According to r²SCAN, Mn3YGe2 in C2/m, #12 has a 4d-projected local density of states at the Fermi level per eV per yttrium atom of 0.60, a 3d-projected local density of states at the Fermi level per eV per manganese atom of 0.91, a 4s-projected local density of states at the Fermi level per eV per germanium atom of 0.019 and a 4p-projected local density of states at the Fermi level per eV per germanium atom of 0.14. According to r²SCAN, Sc3La2Si4 in Pnma, #62 has a 5d-projected local density of states at the Fermi level per eV per lanthanum atom of 0.96, a 4f-projected local density of states at the Fermi level per eV per lanthanum atom of 0.087, a 3d-projected local density of states at the Fermi level per eV per scandium atom of 1.18 and a 3p-projected local density of states at the Fermi level per eV per silicon atom of 0.21. At the r²SCAN level, InPt2Sc2 in Immm, #71 shows a 3d-projected local density of states at the Fermi level per eV per scandium atom of 0.63, a 5d-projected local density of states at the Fermi level per eV per platinum atom of 0.13, a 5s-projected local density of states at the Fermi level per eV per indium atom of 0.022 and a 5p-projected local density of states at the Fermi level per eV per indium atom of 0.42. According to r²SCAN, AuRuSc2C in P4/mmm, #123 has a 3d-projected local density of states at the Fermi level per eV per scandium atom of 0.56, a 4d-projected local density of states at the Fermi level per eV per ruthenium atom of 0.81, a 5d-projected local density of states at the Fermi level per eV per gold atom of 0.22 and a 2p-projected local density of states at the Fermi level per eV per carbon atom of 0.23.